* H-passivated Ge(111), one H per top Ge, with 7.2 nm⁻² O added by adsorption, removal of one surface atom as GeO(g), surface area of 1.25 nm² per cell: HSE06//r2SCAN+rVV10 (remark: not checked against measurements; an upper bound) removal energy at the easiest site found, with any ligands taken from the surface 3.97 eV
* originally adsorbate-free (111) facet of bixbyite Y2O3 after an uptake of 4.6 HBr per nm², removal of one surface atom as H2O(g), surface area of 1.94 nm² per cell: r2SCAN+rVV10 (remark: not checked against measurements; a rebuilt layer, which a real surface needn't reach; an upper bound) removal energy at the easiest site found, with any ligands taken from the surface 1.47 eV
* clean Ir(100) surface after uptake of 10.2 F atoms/nm², removal of one surface atom as IrF4(g), surface area of 1.18 nm² per cell: RPBE//r2SCAN+rVV10 (remark: not checked against measurements; an upper bound) removal energy at the easiest site found, with any ligands taken from the surface 2.00 eV
* rearranged form of hydroxylated tetragonal SrTiO3(001), SrO-ended, with OH that bridge two Sr and lattice OH, after replacing 1.7 OH per nm² by Cl, removal of one surface atom as SrCl2(g), 1.21 nm² cell: RPBE//r2SCAN+rVV10 (remark: not checked against measurements; an upper bound) removal energy at the easiest site found, with any ligands taken from the surface 3.07 eV
* restructured amorphous SiO2 surface bearing free OH groups following uptake of 4.1 HCl per nm², removal of one surface atom as SiCl4(g), surface area of 1.45 nm² per cell: r2SCAN+rVV10 (remark: not checked against measurements; a rebuilt layer, which a real surface needn't reach; an upper bound; one patch of a glass that a learned potential made) removal energy at the easiest site found, with any ligands taken from the surface 1.38 eV
* restructured bare (001) surface of monoclinic ZrO2 following uptake of 5.6 HF per nm², removal of one surface atom as H2O(g), surface area of 1.07 nm² per cell: rev-vdW-DF2//r2SCAN+rVV10 (remark: not checked against measurements; a rebuilt layer, which a real surface needn't reach; an upper bound) removal energy at the easiest site found, with any ligands taken from the surface 1.15 eV
* 2×1-reconstructed Si0.5Ge0.5(100) surface, one H on each dimer atom, after it has adsorbed 3.3 HCl per nm², removal of one surface atom as GeH2(g), surface area of 1.23 nm² per cell: r2SCAN+rVV10 (remark: not checked against measurements; a rebuilt layer, which a real surface needn't reach; an upper bound; one random arrangement of the alloy) removal energy at the easiest site found, with any ligands taken from the surface 3.07 eV
* clean Au(111) surface after uptake of 1.1 Cl atoms/nm², removal of one surface atom as Au(g), surface area of 0.87 nm² per cell: RPBE//r2SCAN+rVV10 (remark: not checked against measurements; an upper bound) removal energy at the easiest site found, with any ligands taken from the surface 2.65 eV
* initially bare ZrN(100), after adsorbing 9.5 I per nm², removal of one surface atom as ZrI4(g), 0.84 nm² cell: rev-vdW-DF2//r2SCAN+rVV10 (remark: not checked against measurements; an upper bound) removal energy at the easiest site found, with any ligands taken from the surface 0.01 eV
* initially bare InP(110), after adsorbing 24.5 O per nm², removal of one surface atom as PO(g), 1.47 nm² cell: r2SCAN+rVV10 (remark: not checked against measurements; a rebuilt layer, which a real surface needn't reach; an upper bound) removal energy at the easiest site found, with any ligands taken from the surface 8.80 eV
* hydroxylated α-Al2O3(1-102), with 4.1 terminal OH and 4.1 bridging OH per nm², after adsorbing 6.6 HCl per nm², removal of one surface atom as H2O(g), 1.22 nm² cell: RPBE//r2SCAN+rVV10 (remark: not checked against measurements; a rebuilt layer, which a real surface needn't reach; an upper bound; the starting surface has a lower form) removal energy at the easiest site found, with any ligands taken from the surface 0.04 eV
* initially clean In0.5Ga0.5As(110) after adsorption of 4.1 Cl atoms per nm², removal of one surface atom as InCl3(g), surface area of 1.46 nm² per cell: HSE06//r2SCAN+rVV10 (remark: not checked against measurements; a rebuilt layer, which a real surface needn't reach; an upper bound; the alloy is an ordered stand-in) removal energy at the easiest site found, with any ligands taken from the surface 2.52 eV